crystal & case & method & remark & result \\
\hline
clean Mo(110) & reaction [C4H9S]* + Ru(tmm)(CO)3 → [C4H9S]Ru(tmm)(CO)2* + CO (Ru(tmm)(CO)3 = tricarbonyl(trimethylenemethane)ruthenium) at a full inhibitor layer of butanethiol (bound by BuSH → C4H9S* + ½ H2; 5.9 per nm²), less one molecule per cell,, surface cell area 1.54 nm², p = 10 Pa & transition-state theory on r²SCAN+rVV10 & not checked against measurements; from a constrained structure, not a true saddle; the top may be a constrained point on the way into the layer; with estimated vibrations & lg(A/s⁻¹) for the forward reaction of the adsorbed reactant, T = 250 °C 11.0; log10[k(250 °C)/s⁻¹] for the adsorbed precursor state reacting -4.5 \\
TiN(111) with a full monolayer of O at the next-layer N lattice sites and 1/3 ML H bonded to O & reaction [C5H13O2Si]* + Ru(tmm)(CO)3 → [C5H13O2Si]Ru(tmm)(CO)2* + CO (Ru(tmm)(CO)3 = tricarbonyl(trimethylenemethane)ruthenium) at a full inhibitor layer of trimethoxy(propyl)silane (bound by Si(nPr)(OMe)3 + H* → SiC5H13O2* + CH4O; 1.8 per nm²), less one molecule per cell,, surface cell area 1.62 nm², p = 10 Pa & transition-state theory on r²SCAN+rVV10 & not checked against measurements; with estimated vibrations & lg(A/s⁻¹) for the forward reaction of the adsorbed reactant, T = 250 °C 13.3; log10[k(250 °C)/s⁻¹] for the adsorbed precursor state reacting -4.6 \\
clean Ru(0001) & reaction Si(nBu)(OH)3 → C4H11O3Si* + H* (by C-H scission; Si(nBu)(OH)3 = butyltrihydroxysilane), surface cell area 1.01 nm², p = 10 Pa & transition-state theory on r²SCAN+rVV10 & this method missed its lab check on sticking probabilities; crowded by its periodic images; with estimated vibrations & lg(A/s⁻¹) for the forward reaction of the adsorbed reactant, T = 250 °C 12.4; log10[k(250 °C)/s⁻¹] for the adsorbed precursor state reacting 9.5 \\
non-crystalline SiO2 with 4.1 surface OH groups per square nanometer & reaction Mo(cht)(CO)3 → Mo(cht)(CO)2* + CO (Mo(cht)(CO)3 = tricarbonyl(cycloheptatriene)molybdenum) at a full inhibitor layer of bis(dimethylamino)dimethylsilane (bound by SiMe2(NMe2)2 + H* → SiC4H12N* + C2H7N; 2.1 per nm²), surface cell area 1.45 nm², p = 10 Pa & transition-state theory on r²SCAN+rVV10 & not checked against measurements; an unconfirmed saddle; one patch of a glass that a learned potential made; other bonds change too; the slab has a lower form; with estimated vibrations & lg(A/s⁻¹) for the forward reaction of the adsorbed reactant, T = 250 °C 12.8; log10[k(250 °C)/s⁻¹] for the adsorbed precursor state reacting -9.1 \\
H-passivated Si(100)-2×1 with each dimer atom bonded to one H & reaction Si-H* + Ru(EtCp)2 → Si-Ru(EtCp)* + EtCpH (Ru(EtCp)2 = bis(ethylcyclopentadienyl)ruthenium) at a full inhibitor layer of butylphosphonic acid (bound by BuPO3H2 + H* → PC4H10O3* + H2; 5.1 per nm²), less one molecule per cell,, surface cell area 1.18 nm², p = 10 Pa & transition-state theory on r²SCAN+rVV10 & not checked against measurements; a structure isn't fully relaxed; a surface atom is drawn up, over an unknown barrier; from a constrained structure, not a true saddle; its electronic state is in doubt; other bonds change too; with estimated vibrations & lg(A/s⁻¹) for the forward reaction of the adsorbed reactant, T = 250 °C 11.1; log10[k(250 °C)/s⁻¹] for the adsorbed precursor state reacting -55.0 \\
non-crystalline Al2O3 with 7.2 surface OH groups per square nanometer & reaction Mo(MeCp)(CO)2(NO) → Mo(MeCp)(CO)(NO)* + CO (Mo(MeCp)(CO)2(NO) = dicarbonyl(methylcyclopentadienyl)(nitrosyl)molybdenum) at a full inhibitor layer of aniline (bound by aniline + OH* → C6H6N* + H2O; 4.5 per nm²), less one molecule per cell,, surface cell area 1.11 nm², p = 10 Pa & transition-state theory on r²SCAN+rVV10 & not checked against measurements; a higher saddle may lie on the way; from a constrained structure, not a true saddle; one patch of a glass that a learned potential made; the constraint may raise the top; the slab has a lower form; the true top may be higher; with estimated vibrations & lg(A/s⁻¹) for the forward reaction of the adsorbed reactant, T = 250 °C 11.3; log10[k(250 °C)/s⁻¹] for the adsorbed precursor state reacting -22.5 \\
a-Si3N4 surface bearing 4.3 NH2 groups and 4.3 NH groups per nm² & reaction [C2H3O2]* + HfCl4 → Cl* + [C2H3O2]HfCl3 at a full inhibitor layer of acetic acid (bound by AcOH + NH2* → C2H3O2* + NH3; 4.3 per nm²), surface cell area 1.16 nm², p = 10 Pa & transition-state theory on r²SCAN+rVV10 & not checked against measurements; its edge-sharing tetrahedra may be unusually reactive; one patch of a glass that a learned potential made; the slab has a lower form; with estimated vibrations & lg(A/s⁻¹) for the forward reaction of the adsorbed reactant, T = 250 °C 13.1; log10[k(250 °C)/s⁻¹] for the adsorbed precursor state reacting -14.5 \\
amorphous HfO2 with 6.7 OH per nm² & reaction O-[C3H9Si]* + MoO2Cl2 → O-MoOCl2(O[C3H9Si])* at a full inhibitor layer of (dimethylamino)trimethylsilane (bound by SiMe3(NMe2) + H* → SiC3H9* + C2H7N; 2.5 per nm²), less one molecule per cell,, 1.19 nm² cell, gas at 10 Pa & transition-state theory on r²SCAN+rVV10 & not checked against measurements; one patch of a glass that a learned potential made; with estimated vibrations & lg(A/s⁻¹) for the forward reaction of the adsorbed reactant, T = 400 °C 13.2; log10[k(400 °C)/s⁻¹] for the adsorbed precursor state reacting -3.2 \\
bare Cu(111) & reaction HfCl4 → HfCl3* + Cl* at a full inhibitor layer of pyrrole (bound by pyrrole → C4H4N* + ½ H2; 4.0 per nm²), 1.48 nm² cell, gas at 10 Pa & transition-state theory on r²SCAN+rVV10 & not checked against measurements; an unconfirmed saddle; the inhibitors move aside, over an unknown barrier; with estimated vibrations & lg(A/s⁻¹) for the forward reaction of the adsorbed reactant, T = 250 °C 13.1; log10[k(250 °C)/s⁻¹] for the adsorbed precursor state reacting 7.6 \\
bare W(110) & reaction [C5H14NSi]* + Ru(EtCp)2 → EtCp* + [C5H14NSi]Ru(EtCp)* (Ru(EtCp)2 = bis(ethylcyclopentadienyl)ruthenium) at a full inhibitor layer of (dimethylamino)trimethylsilane (bound by SiMe3(NMe2) → SiC5H14N* + ½ H2; 2.0 per nm²), 1.48 nm² cell, gas at 10 Pa & transition-state theory on r²SCAN+rVV10 & not checked against measurements; from a constrained structure, not a true saddle; with estimated vibrations & lg(A/s⁻¹) for the forward reaction of the adsorbed reactant, T = 250 °C 12.6; log10[k(250 °C)/s⁻¹] for the adsorbed precursor state reacting -36.5 \\